Within GGA-PBEsol, Co2 Nb1 Si2 Ta1 (P-4m2) (ε_biax = -0.75% in the (001) plane) is found to have a volume of 14.3 Å³/atom.
B2 Ni1 Ti2 (Cmmm) was studied in TM, where its density of states within about 0.2 eV of the Fermi level equals 0.643 states/eV per atom.
Within BEEF-vdW, Co2 Ni1 Si3 (C2/m) is found to have a density of states within about 0.2 eV of the Fermi level of 0.610 states/eV per atom.
Within LDA+U, PbTa2O6 (lead metatantalate) (C2/m) is found to have a volume of 14.3 Å³/atom.
Within SevenNet-0 (machine-learned potential), HfRhPdSn (F-43m) (on the lattice of HfRhNiSn) is found to have a lowest optical phonon at the zone centre (negative if imaginary) of 77.81 cm⁻¹.
Ti2AlAg (P4/mmm) was studied in HSE06 (remark: doubtful: a missing or small moment may come from starting with too little spin, or none), where its lowest optical phonon at the zone centre (negative if imaginary) equals 162.2 cm⁻¹.
Mo1 Nb1 Ti1 Zn1 (P4mm) (uniaxial [001] strain of -3%) was studied in r²SCAN+rVV10, where its density of states within about 0.2 eV of the Fermi level equals 0.761 states/eV per atom, its mean Fermi velocity equals 3.042 10⁵ m/s, its energy relative to the unstrained cell equals 8.079 meV/atom and its uniaxial stress, positive in tension equals -5.749 GPa.
Ga2 Pt3 Zn1 (P4/mmm) was studied in optB88-vdW (remark: doubtful: it includes the strain energy of another functional's geometry), where its formation energy equals -0.47 eV/atom.